Simulation summary

[DFT (LDA)] C3Cr2Nb2Si (space group P3m1, no. 156), +0.5% (0001) biaxial strain: net magnetization = 0.14 μ_B/atom
[DFT (r2SCAN)] ScTi2V (space group Pmm2, no. 25), lattice fixed to that of ScHf2V (remark: doubtful): net magnetization = 0.36 μ_B/atom
[DFT (r2SCAN)] L12 MnPt3 (space group Pm-3m), spins ferromagnetic: net magnetization = 1.19 μ_B/atom [observed: MnPt3 (Cu3Au type, Pm-3m): saturation moment per atom 1.01 μB (0 K, ordered state)]
[AM05] L12 FePd3: net magnetization = 1.08 μ_B/atom [observed: saturation moment per atom 1.06 μB (Cu3Au type, 300 K)]